First-principles data

Within r²SCAN+rVV10, the reaction Ru(tmm)(CO)3 → Ru(tmm)(CO)2* + CO (Ru(tmm)(CO)3 = tricarbonyl(trimethylenemethane)ruthenium) at a full inhibitor layer of butyltrihydroxysilane (bound by Si(nBu)(OH)3 + H* → SiC4H11O2* + H2O; 2.8 per nm²), less one molecule per cell, on amorphous SiO2 with 4.1 OH per 100 Å² of surface (simulation cell cross-section 1.45 nm²) (remark: not checked against measurements; one patch of a glass that a learned potential made; the slab has a lower form) is found to have an apparent activation energy relative to the separated reactants of 1.14 eV, an activation energy from the adsorbed state of 1.79 eV, a ΔETS = ETS(with inhibitor) − ETS(without inhibitor), best site on each surface of 0.10 eV, an E(adsorbed products) − E(separated reactants) of 1.05 eV and an overall energy change of reaction from isolated reactants to isolated products of 1.22 eV.